Computed values

Formula  Space group  System  Functional  Remark  Result
RbUOBr4  C2/m  -  HSE06  -  calculated bandgap in the monolayer limit 3.30 eV
Hf0.952Co0.048S2  P-3m1  random alloy  r2SCAN+rVV10  -  mixing energy 23.5 meV per atom; ΔH_mix/[x(1 − x)] 1.555 eV per shared site; calculated density 5.98 g/cm^3; excess volume over the linear Vegard interpolation between end members -0.2 %
SnAg2TeSe2  Cmc21  silver antisite on the tin site, under the most favorable growth conditions for the defect  r2SCAN+rVV10 with HSE06 band edges  further charges may be stable  E_f(q = +1, EF = E_VBM) 1.99 eV; E_f(q = 0, EF = E_VBM) 1.57 eV; E_f(q = -2, EF = E_VBM) 2.23 eV; E_f(q = -3, EF = E_VBM) 3.51 eV
SrGa2(P2O7)2  P-1  (112) surface, ending in O over half a plane of O and O, from the bulk band edges  HSE06  -  E_vac − E_CBM 3.29 eV